Calculated properties

compound, symmetry, functional, volume per atom [Å³/atom]
F6K2MgNi, "P4/mmm, tetragonal", r²SCAN+U, 12.8
As2CoCuO7, "P1, triclinic", r²SCAN+U, 12.0
Y4RuAu, C2/c, DFT-r2SCAN, 26.1
C8H14O4, "P2_1/c, monoclinic", r²SCAN+rVV10, 8.7
Co2GaMn, "P4/mmm, tetragonal", DFT-r2SCAN, 11.5
C3Fe2Sc2, "C2/m, monoclinic", DFT-r2SCAN, 11.5
F7Na3Sc, "Cm, monoclinic", DFT-r2SCAN, 12.8
Al3Co14Pr2, "R-3m, rhombohedral", DFT-r2SCAN, 13.5